{"formula": "ZrWMo2Se2Te6", "sg": "Pm", "xc": "rev-vdW-DF2", "shortest distance from W to its first shell of neighbours [Å]": 2.574, "longest distance from W to its first shell of neighbours [Å]": 2.794}
{"formula": "W7Mo", "sg": "C2/m", "xc": "r2SCAN", "shortest distance from W to its first shell of neighbours [Å]": 2.741, "longest distance from W to its first shell of neighbours [Å]": 2.745}
{"formula": "WGeSi2O8", "sg": "C2/m", "xc": "PBEsol", "shortest distance from W to its first shell of neighbours [Å]": 1.964, "longest distance from W to its first shell of neighbours [Å]": 1.975}
{"formula": "CuGaW2O8", "sg": "P2", "xc": "PBEsol", "shortest distance from W to its first shell of neighbours [Å]": 1.812, "longest distance from W to its first shell of neighbours [Å]": 2.043}
{"formula": "TaWS2Te2", "sg": "Cm", "xc": "r2SCAN+D3(BJ)", "shortest distance from W to its first shell of neighbours [Å]": 2.426, "longest distance from W to its first shell of neighbours [Å]": 2.733}
{"formula": "W2Mo2Ge3Si5", "sg": "Pm", "xc": "PBEsol", "shortest distance from W to its first shell of neighbours [Å]": 2.595, "longest distance from W to its first shell of neighbours [Å]": 2.716}
{"formula": "WMoS2Te2", "sg": "Pm", "xc": "PBE+D3(BJ)", "shortest distance from W to its first shell of neighbours [Å]": 2.388, "longest distance from W to its first shell of neighbours [Å]": 2.942}
{"formula": "WMoN2", "sg": "C2/m", "xc": "PBEsol", "shortest distance from W to its first shell of neighbours [Å]": 2.152, "longest distance from W to its first shell of neighbours [Å]": 2.176}
{"formula": "WMoO6", "sg": "Pmm2", "xc": "PBE", "remark": "doubtful", "shortest distance from W to its first shell of neighbours [Å]": 1.764}
{"formula": "HfWO5", "sg": "Pc", "xc": "PBE", "shortest distance from W to its first shell of neighbours [Å]": 1.790, "longest distance from W to its first shell of neighbours [Å]": 2.106}